reaction Ni(acac)2* → Ni(CH3C(O)CHC(CH2)O)(acac)* + H* on Ni/Si-terminated NiSi(111) precovered with 5.2 Cl per nm², 1.54 nm² cell, acac: acetylacetonate | rev-vdW-DF2 (remark: this method missed its lab check on clean surfaces' barriers; the layer rearranges into a higher form than its reference, and a lower one may exist; the search may have missed a lower arrangement of the layer; any barrier to entering the layer is left out) | energy of the transition state relative to the gas-phase reactant 0.06 eV
decomposition of adsorbed (CH₃)₂NNH₂ to adsorbed N(CH₃)₂ and adsorbed NH₂ on Mo(110) with 10.7 preadsorbed O atoms per nm², cell cross-section 1.12 nm^2 | rev-vdW-DF2 (remark: this method missed its lab check on clean surfaces' barriers; the layer has a lower arrangement that the search missed; any barrier to entering the layer is left out) | energy of the transition state relative to the gas-phase reactant -1.22 eV
CH₃OH* → CH₂OH* + H* on Cp-precovered Ru(0001) (1.3 Cp/nm²), cell cross-section 1.59 nm^2 | rev-vdW-DF2 (remark: this method missed its lab check on clean surfaces' barriers; any barrier to entering the layer is left out) | energy of the transition state relative to the gas-phase reactant 0.01 eV
decomposition of adsorbed Ir(CH₂CHCH₂)(CO)₃ to adsorbed Ir(CO)₃ and adsorbed CH₂CHCH₂ on Ir(111) with 7.4 preadsorbed O atoms per nm², cell cross-section 1.61 nm^2 | optB88-vdW//rev-vdW-DF2 (remark: the same calculation in rev-vdW-DF2 missed its lab check on clean surfaces' barriers; the barrier may be far too high, as the path may not begin at the reactant's lowest pose; a lower path, on which other bonds change too, may exist) | energy of the transition state relative to the gas-phase reactant -0.73 eV | energy of the transition state less that on the clean surface, both relative to the gas 2.41 eV
reaction Rh(CH2CHCHCH2)(Cp)* → Rh(CH2CHCCH2)(Cp)* + H* on Rh(111) precovered with 10.2 O per nm², cell cross-section 1.57 nm^2 | RPBE//rev-vdW-DF2 (remark: any barrier to entering the layer is left out) | energy of the transition state relative to the gas-phase reactant 1.38 eV
RuF₅* → RuF₄* + F* on the Al-terminated RuAl(100) surface with 2.8 CH₃CH(CH₂)CH₃/nm² preadsorbed, cell cross-section 1.07 nm^2 | rev-vdW-DF2 (remark: this method missed its lab check on clean surfaces' barriers; any barrier to entering the layer is left out) | energy of the transition state relative to the gas-phase reactant -7.84 eV
reaction Co(EtCp)2* → Co(EtCp)* + (EtCp)* on Si-terminated CoSi2(111) precovered with 4.7 I per nm², cell cross-section 1.49 nm^2 | rev-vdW-DF2 (remark: this method missed its lab check on clean surfaces' barriers; DFT didn't follow the whole path) | energy of the transition state relative to the gas-phase reactant 0.88 eV
SiH₃N(CH₃)₂* → N(CH₃)₂* + SiH₃* on the Co/Si-terminated CoSi(100) surface with 20.5 preadsorbed Co atoms/nm², cell cross-section 1.17 nm^2 | RPBE//rev-vdW-DF2 (remark: only an estimate, as no saddle converged; a reactant or product has no intact minimum) | energy of the transition state relative to the gas-phase reactant -0.42 eV | energy of the transition state less that on the clean surface, both relative to the gas -0.67 eV